First-principles data

r2SCAN+rVV10 gives MgSnF6 (magnesium hexafluorostannate) (space group #148) a density of 4.21 g/cm³, an energy above competing phases of -87 meV/atom and a cohesive energy of 4.53 eV/atom.
r²SCAN predicts that CoSn2 (cobalt distannide) (space group #140) has a bulk modulus of 116 GPa.
r²SCAN predicts that NaAlF4 (space group P4/mbm) has a calculated least direct gap of 7.08 eV.
HSE predicts that NbAu2RbTe4 (space group #3) has a volume of 37.6 Å³ per atom.
r2SCAN+rVV10 gives CaMnO3 (calcium manganate) (space group #221) a magnetic moment of 0.00 μB per atom.
r2SCAN+rVV10 predicts that NaSbSe2 (space group #92) has a density of 4.84 g/cm³, an energy above competing phases of -50 meV/atom and a cohesive energy of 3.08 eV/atom. Measurements on NaSbSe2 (β, NaCl type, high-temperature modification, Fm-3m) find a density of 4.68 g/cm³ (directly measured, not X-ray density).
r2SCAN+U gives TaMnO2F4 (space group #1) a density of 5.10 g/cm³.
r²SCAN gives Sc2CO (space group #141) a formation energy of -2.15 eV per atom.
r²SCAN predicts that Na2GeTeO6 (space group #148) has a calculated least direct gap of 1.65 eV.
r2SCAN+rVV10 predicts that YAuTe2 (space group P-421m) has a magnetic moment of 0.00 μB per atom.
r²SCAN predicts that AgSe2 (space group Pnnm) has a density of 6.25 g/cm³, an energy above competing phases of -22 meV/atom, a cohesive energy of 2.73 eV/atom and a states at Fermi level of 0.44 per eV per atom.
r2SCAN+D4 gives SOCl2 (space group P21/c) a formation energy of -0.68 eV per atom.
r²SCAN gives FeTiH4 (space group #166) a volume of 6.7 Å³ per atom.
r²SCAN predicts that ThPS (space group P4/nmm) has a formation energy of -1.76 eV per atom.
GGA-PBE gives Lu2Si2O7 (lutetium disilicate) (space group #12) a density of 6.07 g/cm³, an energy above competing phases of -22 meV/atom and a cohesive energy of 6.76 eV/atom. When it is measured, the density is 6.23 g/cm³ (thortveitite type, monoclinic).
r2SCAN+rVV10 gives Ni6Se5F (space group Cmm2) a density of 6.15 g/cm³, an energy above competing phases of 256 meV/atom, a cohesive energy of 3.98 eV/atom and a states at Fermi level of 0.55 per eV per atom.